Calculated properties

At the r²SCAN with semicore states level, a Ga atom (bonded to 4 O at 1.84 to 1.85 Å) in a-InGaZnO4 at a low density of 4.75 g/cm³ (pristine structure from quench run 1) (remark: such values missed their lab check; a learned potential made the glass) shows a ⁷¹Ga NMR quadrupolar coupling parameter C_Q of -7.8 MHz.